First-principles data

At the PBEsol level, a (100)-oriented surface of Ni3Fe (Pmmn) (6.0 Å thin film) shows a net magnetization of 1.2 μ_B/atom.
At the revPBE level, a (111)-oriented surface of L12 VPt3 (6.7 Å thin film) shows a net magnetization of 0.2 μ_B/atom.